Q: What does DFT (r2SCAN) give for hexagonal-diamond Ge in P63/mmc?
A: The mean on site force constant (Ge) is 185 N/m.

Task: estimate the r²SCAN+U result for Cs$_{2}$TlFeF$_{6}$ in Fm$\bar{3}$m.
Answer: mean on site force constant (Cs) 26 N/m, mean on site force constant (Tl) 51 N/m, mean on site force constant (Fe) 329 N/m and mean on site force constant (F) 78 N/m

Task: estimate the r²SCAN+rVV10 result for RhTe6Br3 in R-3c.
Answer: mean on site force constant (Rh) 219 N/m, mean on site force constant (Te) 117 N/m and mean on site force constant (Br) 40 N/m

Task: estimate the DFT (r2SCAN) result for CaBe2N2 in I4/mcm.
Answer: mean on site force constant (Ca) 117 N/m, mean on site force constant (Be) 299 N/m and mean on site force constant (N) 303 N/m

Q: What does DFT (r2SCAN) give for Na$_{2}$BeB$_{2}$O$_{5}$ in C2/c?
A: The mean on site force constant (Na) is 57 N/m, the mean on site force constant (Be) is 265 N/m, the mean on site force constant (B) is 661 N/m and the mean on site force constant (O) is 380 N/m.

Task: estimate the DFT (r2SCAN) result for CaRu2O6 in P-31m.
Answer: mean on site force constant (Ca) 94 N/m, mean on site force constant (Ru) 527 N/m and mean on site force constant (O) 206 N/m

Task: estimate the r²SCAN+rVV10 result for Sr$_{5}$Ca$_{3}$Te$_{8}$ in R$\bar{3}$m.
Answer: mean on site force constant (Sr) 68 N/m, mean on site force constant (Ca) 56 N/m and mean on site force constant (Te) 69 N/m

Q: What does r²SCAN+rVV10 give for BaEr$_{2}$Se$_{4}$ in Pnma?
A: The mean on site force constant (Ba) is 72 N/m, the mean on site force constant (Er) is 122 N/m and the mean on site force constant (Se) is 96 N/m.

Task: estimate the DFT (r2SCAN) result for CsNH2SO3 in P21/c.
Answer: mean on site force constant (Cs) 32 N/m, mean on site force constant (N) 695 N/m, mean on site force constant (H) 259 N/m, mean on site force constant (S) 1219 N/m and mean on site force constant (O) 363 N/m

Task: estimate the r²SCAN+rVV10 result for Rb$_{2}$Al$_{2}$Sb$_{3}$ in C2/m.
Answer: mean on site force constant (Rb) 30 N/m, mean on site force constant (Al) 94 N/m and mean on site force constant (Sb) 93 N/m

Task: estimate the r²SCAN+U result for MgMnGe$_{2}$O$_{6}$ in C2/c.
Answer: mean on site force constant (Mg) 165 N/m, mean on site force constant (Mn) 139 N/m, mean on site force constant (Ge) 575 N/m and mean on site force constant (O) 261 N/m

Q: What does r²SCAN+rVV10 give for Sb$_{4}$Se$_{3}$S$_{3}$ in Pmc2$_{1}$?
A: The mean on site force constant (Sb) is 101 N/m, the mean on site force constant (Se) is 93 N/m and the mean on site force constant (S) is 86 N/m.